Simulation summary

Within PBEsol, Ti3Eu2Na2O10 (I4/mmm) is found to have a f → unoccupied band transition energy within Hubbard-I of 8.8 eV.
Eu2HF3 (Pmn21) was studied in PBEsol, where its f → unoccupied band transition energy within Hubbard-I equals 2.6 eV.
Within PBEsol, Ta2EuRbO7 (P4/mmm) is found to have a f → unoccupied band transition energy within Hubbard-I of 9.0 eV.
ZnEuCsO3 (Cmcm) was studied in PBEsol, where its f → unoccupied band transition energy within Hubbard-I equals 8.0 eV.
Within PBEsol, Pb2TlSm (I4/mmm) is found to have a f → unoccupied band transition energy within Hubbard-I of 5.9 eV.
Within PBEsol, Ba2EuBiO6 (Fm-3m) is found to have a f → unoccupied band transition energy within Hubbard-I of 6.3 eV.
Within PBEsol, U3ZrN4S2 (P-3m1) is found to have a f → unoccupied band transition energy within Hubbard-I of 4.1 eV.
Within PBEsol, BiEu2O4Cl (P4mm) is found to have a f → unoccupied band transition energy within Hubbard-I of 7.9 eV.
Within PBEsol, In3AgSm2 (P3m1) is found to have a f → unoccupied band transition energy within Hubbard-I of 5.8 eV.
Within PBEsol, EuPb2SbO6 (R-3) is found to have a f → unoccupied band transition energy within Hubbard-I of 7.8 eV.
Within PBEsol, Cs2NaEuBr6 (Fm-3m) is found to have a f → unoccupied band transition energy within Hubbard-I of 8.5 eV.
SmSbTe (P4/nmm) was studied in PBEsol, where its f → unoccupied band transition energy within Hubbard-I equals 6.4 eV.